First-principles data

* gaseous CoH(CO)3, name: tricarbonylhydridocobalt: r2SCAN-D4//ωB97X-D3(BJ) (remark: not checked against measurements; the double hybrid and the other functionals disagree) IE_v 7.98 eV, adiabatic ionization potential 7.96 eV, adiabatic electron affinity (EA_a) 2.13 eV, vertical photodetachment energy of the anion 2.62 eV
* gaseous ZrCp(NMe2)3, name: (cyclopentadienyl)tris(dimethylamido)zirconium: ωB97M-V//ωB97X-D3(BJ) (remark: not checked against measurements) IE_v 7.15 eV, adiabatic ionization potential 6.67 eV
* gaseous WBr6, name: tungsten hexabromide: B2GP-PLYP-D3(BJ)//ωB97X-D3(BJ) (remark: not checked against measurements) IE_v 9.81 eV, AIE (cation rearranges) 9.15 eV, EA (vertical) 3.71 eV, adiabatic electron affinity (EA_a) 3.90 eV, vertical photodetachment energy of the anion 3.88 eV
* gaseous GeCl3(NH2), name: aminotrichlorogermane: CCSD(T)//ωB97X-D3(BJ) (remark: not checked against measurements) IE_v 10.88 eV, adiabatic ionization potential 9.98 eV, adiabatic electron affinity (EA_a) 1.33 eV, vertical photodetachment energy of the anion 3.29 eV